Calculations on trigonal Na3Li3Zn2NiO6 (space group P31m, trigonal) with MACE-MPA-0 (machine-learned potential) yield a bulk modulus of 70 GPa.
Calculations on orthorhombic HfIn2 (space group Cmmm, orthorhombic) with HSE06 yield a density of states within about 0.2 eV of the Fermi level of 0.296 states/eV per atom.
Calculations on Cd substituting for Au in CaAuGa6 (space group P4/mmm) (1 in 4) with optPBE-vdW yield a density of states within about 0.4 eV of the Fermi level of 0.295 states/eV per atom.
Calculations on a neutral tantalum monovacancy (site 2 of 2) in monoclinic Ta2WMoN4 (space group P2/m, monoclinic) (32-atom cell) with PBEsol+DMFT yield a largest lasting moment of a d shell in the paramagnet of 0.121 μB and a largest instantaneous moment of a d shell of 1.657 μB.
With PBEsol, we obtain for a (100)-oriented surface of tetragonal HfNb2VC4 (space group I4/mmm, tetragonal) (4.4 Å film) a theoretical band gap of 0.00 eV.
With r²SCAN, we obtain for nitrogen-site oxygen in tetragonal Hf4CN (space group I4_1md, tetragonal) (1 in 6) a density of states within about 0.4 eV of the Fermi level of 0.419 states/eV per atom.
Calculations on a neutral Li vacancy (site 2 of 3) in Li5Tl2 (space group R-3m) (28-atom cell, Li-rich) with MACE-MPA-0 (machine-learned potential) yield a formation energy of 0.82 eV.
With r²SCAN, we obtain for zinc-site cadmium (site 5 of 7) in triclinic MgHfZn11 (space group P-1, triclinic) (1 in 22) a lattice constant a of 5.355 Å, a lattice constant b of 6.618 Å, a lattice constant c of 6.716 Å, a mean distance from the doped site to its 12 nearest neighbours of 2.880 Å and a change in volume per atom of 2.812 %.